Calculated properties

Task: estimate the ωB97M-V//r²SCAN+rVV10 result for AlMe3 adsorbed on α-cristobalite SiO2(101) with 4.9 OCH3 per nm² (intact molecule, surface coverage 0.61 nm^-2) (remark: not checked against measurements; at best metastable, as a reacted form is lower in r2SCAN+rVV10).
Answer: adsorption energy (against half a free Al2Me6 molecule) -0.60 eV

Q: What does RPBE//r²SCAN+rVV10 give for the reaction GaCH3(g) → GaCH3* (adsorption of a growth species) on clean (11-20)-oriented AlN surface (1.07 nm² supercell) (remark: not checked against measurements)?
A: The adsorption energy (negative if bound) is -1.36 eV.

Q: What does rev-vdW-DF2 give for Ru(0001) with adsorbed BH3 and no other surface species or termination layer (intact molecule, surface coverage 0.99 nm^-2) (remark: the same calculation in r2SCAN+rVV10 missed its lab check)?
A: The adsorption energy (against half a free B2H6 molecule) is -1.98 eV.

Q: What does r²SCAN+rVV10 give for a single Cl2 molecule on freestanding graphene with a pore formed by removing two fused rings (ten carbons) and capping each of the 8 edge atoms with one H (remark: r2SCAN+rVV10 missed its lab check on the few such cases measured; the molecule can also react with the sheet)?
A: The adsorption energy (in its physisorption well, negative if bound) is -0.350 eV.